[r2SCAN-D4//ωB97X-D3(BJ)] the gas-phase ion-pair formation e⁻ + MgCl(NiPr2) → Mg(NiPr2)⁺ (rearranged) + Cl⁻ + e⁻ (remark: not checked against measurements): thermodynamic threshold (T = 0 K) = 7.80 eV
[r2SCAN+rVV10] Mg6 cluster on Ru(0001), lowest flat-lying form (remark: the program warned about an electronic state): shortest Mg-Mg internuclear distance in the cluster = 3.04 Å, nearest-neighbor distance to a surface Ru atom = 2.56 Å, net atomic charge summed over the cluster, Bader method = 6.56 e, sum of the Hirshfeld spin moments of the cluster atoms = 0.0 μ_B, cluster–substrate binding energy excluding the relaxation of the detached cluster (positive = bound) = 13.47 eV
[r2SCAN meta-GGA] P-4m2 GaAlAs2 with 3.4×10²⁰ Mg atoms/cm³ occupying 3.12% of the Ga positions, ordered alloy, periodic array of neutral dopants, at the undoped r2SCAN lattice, no spin-orbit coupling (remark: the same calculation in HSE06 missed its lab check): calculated shift in bandgap energy from the undoped to the doped crystal (host-like band edges) = 0.010 eV
[r2SCAN with HSE06 band edges] Al8SbAs7 (space group F-43m, cubic), interstitial nickel (Ni_i), an ordered alloy (remark: a lower state may be missing): zero-phonon transition energy for electron capture by the q = +1 defect = 1.16 eV, relaxation energy E_rel (electron capture, initial charge +1) = 0.17 eV, free-to-bound emission linewidth at 300 K (electron capture in charge state +1) = 0.24 eV
[DFT (PBEsol)] FeAl (space group Pm-3m), in tension along [100], other stresses relaxed (remark: not checked against measurements; in r2SCAN an instability sets in before the peak): ε_eng at peak tensile stress = 15 %
[optB88-vdW on rev-vdW-DF2 geometries] pristine Co(0001), ordered monolayer of the phosphonic acid C18H39O3P (R-PO(OH)2 → RPO3H* + ½ H2, R = octadecyl), 3.17 molecules per nm², 1 per cell (remark: this kind of calculation missed its lab check; such changes were mostly too negative; noisy by about 0.05 eV): work function shift ΔΦ on coating = -1.04 eV
[r2SCAN+rVV10] bare W(110), band of the bend of CH bonded to two C and two W (mixed with the bend of CH bonded to two C and W; C-C stretch of CH bonded to two C and W; the 3rd highest in wavenumber of 5 such; 2 modes per cell) at the reacting site after the step RuCp2 → Ru(C5H5)* + C5H5*, 1.1 nm² cell (remark: the product may have lower forms): share of the assigned vibration in the band = 44 %
[r2SCAN meta-GGA] P-4m2 Si3Ge with 7.5×10²⁰ Se atoms/cm³ occupying 6.25% of the Ge positions, ordered alloy, periodic array of neutral dopants, at the undoped r2SCAN lattice, no spin-orbit coupling (remark: not checked against measurements; its carriers are neither clearly free nor bound): energy of the conduction valley at 0.33 of the way from Γ to Z relative to the band edge in the undoped host = 0.189 eV
[r2SCAN+rVV10] (110)-oriented silicon in which every top surface atom carries one H atom, etch step (*Si)(*SiH)2Si(NH2) + HCl(g) → (*Si)(*SiH)SiCl(NH2) + *SiH2 (HCl breaking the Si-Si chain bond), 1.25 nm² cell: ZPE correction to the activation energy from the adsorbed state = -0.05 eV, zero-point energy difference, transition state minus isolated reactants = 0.02 eV, ZPE correction to E_ads (before reaction) = 0.07 eV, ΔZPE of reaction, from isolated reactants to product = 0.08 eV
[HSE06 on r2SCAN geometries] amorphous In-Zn oxide (In:Zn = 1:1), In atom (bonded to 5 O and 1 H; to 6 O without the defect; 2.01 Å from the defect) at an O vacancy holding two H (charge +2; as one H on metal and a hydroxyl; the missing O was bonded to 2 In and 2 Zn; nearest metals Zn at 1.9 Å, In at 2.1 Å, Zn at 2.6 Å, In at 3.0 Å and In at 3.6 Å) (remark: such values missed their lab check, which had only other elements; a learned potential made the glass): ¹¹⁵In quadrupole coupling C_Q (eQV_zz/h) = -160 MHz
[DFT (PBEsol)] vacancy-compensated Ca-doped Pca2₁ Hf0.25Zr0.75O2, Ca on 6.25% of cation sites and vacancies on 3.12% of O sites, stress-free, one quasi-random Zr23Hf7Ca2O62 cell, uniform polarization reversal with oxygen crossing the cation planes, through Pbcm (remark: the same calculation in r2SCAN+rVV10 missed its lab check; real films switch at far lower fields): forward intrinsic coercive field (maximum-slope estimate from the switching path) = 17.2 MV/cm, ideal coercive field from the steepest point of the switching energy profile, backward = 17.1 MV/cm
[r2SCAN meta-GGA] amorphous gallium zinc oxide with an atomic Ga:Zn ratio of 1:5, O atom (bonded to 1 Ga and 3 Zn; 3.96 Å from the defect) at an O vacancy (charge +2; the missing O was bonded to 4 Zn; nearest metals Zn at 2.1 Å, Zn at 2.6 Å, Zn at 2.7 Å, Zn at 2.8 Å and Zn at 3.4 Å) (remark: not checked against measurements; a learned potential made the glass; without the cell's charged background, about 0.2 eV higher per unit of positive charge; with the core hole its sign may differ): initial-state O 1s binding energy relative to the average for oxygen in the defect-free film = 0.40 eV, initial-state ΔBE(O 1s) vs. the same atom without the defect = 0.32 eV